| formula | symmetry | case | method | remark | result |
|---|---|---|---|---|---|
| AlInP$_2$ | P$\bar{4}$m2 | magnesium replacing aluminum, at the chemical potential limit most favorable to the defect | r2SCAN with HSE06 band edges | - | formation energy with Fermi level in mid gap 0.24 eV |
| Sc8C4N | R-3m | dilute Pt solute | r2SCAN meta-GGA | it replaces N | heat of solution at saturation 0.98 eV; change of volume 22.5 Å³ per solute atom |
| GaRhY | Pnma | (001) slab, outermost layer Y, subsurface Rh | r2SCAN meta-GGA | - | tensile surface stress averaged over directions 1.4 N/m |
| anosovite-type Ta$_3$N$_5$ | - | silicon replacing nitrogen, at (0, 0.31, 0.07), Wyckoff 8f | r2SCAN with HSE06 band edges | - | unpaired electrons (charge +3) 0.00; unpaired electrons (charge +2) 1 |
| Zr$_x$Ti$_{1-x}$O$_2$ (x = 0.75) | P2$_1$/c | configurationally random alloy | r2SCAN meta-GGA | - | volume 11 Å³/atom |
| beta-InSe | - | arsenic replacing selenium, at the chemical potential limit most favorable to the defect | r2SCAN+rVV10 with HSE06 band edges | - | formation energy with Fermi level in mid gap 0.82 eV |
| Bi$_2$Te$_2$Se$_{0.133}$S$_{0.867}$ | R$\bar{3}$m | configurationally random alloy | r2SCAN+rVV10 | - | formation energy -0.3 eV/atom |
| BiPtTe | P213 | (210) surface, ending in half a plane of Pt over BiTe | r2SCAN+rVV10 | - | outer atoms move out from slab middle (Pt) -1.20 Å |